Q: What does r2SCAN meta-GGA give for Ni2Ge [P63/mmc]?
A: The density of states within about 0.2 eV of the Fermi level is 0.601 states/eV per atom.

Task: estimate the rev-vdW-DF2 result for 1T-PdSe2 [P-3m1].
Answer: density of states within about 0.2 eV of the Fermi level 0.425 states/eV per atom, mean Fermi velocity 5.207 10⁵ m/s and energy relative to the pyrite structure -32.28 meV/atom

Task: estimate the DFT (PBEsol) result for OsFeSb3As [Pm] (-3% uniaxial strain along [010]) (remark: doubtful).
Answer: density of states within about 0.2 eV of the Fermi level 0.206 states/eV per atom

Task: estimate the DFT (PBE) result for Zr2Ag [I4/mmm].
Answer: density of states within about 0.2 eV of the Fermi level 0.655 states/eV per atom and mean Fermi velocity 4.092 10⁵ m/s

Task: estimate the r²SCAN+SOC result for HfTiN [Cmmm].
Answer: density of states within about 0.2 eV of the Fermi level 0.411 states/eV per atom

Task: estimate the DFT (PBEsol) result for AgHfS2 [R3m].
Answer: density of states within about 0.2 eV of the Fermi level 0.371 states/eV per atom and mean Fermi velocity 5.181 10⁵ m/s

Task: estimate the LDA (VWN) result for RhPtP2F2 [P3m1] (at 1.5 GPa).
Answer: density of states within about 0.2 eV of the Fermi level 0.393 states/eV per atom

Task: estimate the revPBE result for L10 PtZn ((001) biaxial strain, ε = -0.5%).
Answer: density of states within about 0.2 eV of the Fermi level 0.227 states/eV per atom and mean Fermi velocity 11.08 10⁵ m/s

Task: estimate the RPBE result for L12 Pd3Au [Pm-3m].
Answer: density of states within about 0.2 eV of the Fermi level 1.316 states/eV per atom

Q: What does DFT (PBE) give for PbGeSe3 [P3m1] (biaxially strained by +3% in the (0001) plane, cell otherwise fixed)?
A: The density of states within about 0.2 eV of the Fermi level is 0.527 states/eV per atom.

Task: estimate the PW91 result for CuInF4 [Cmmm] (remark: doubtful).
Answer: density of states within about 0.2 eV of the Fermi level 0.252 states/eV per atom

Q: What does AM05 give for Ni3Pt [Pm-3m] (lattice fixed to that of Ni3Fe)?
A: The density of states within about 0.2 eV of the Fermi level is 1.716 states/eV per atom, the spin polarisation near the Fermi level is -38.55 % and the largest spin moment on one atom is 0.448 μB.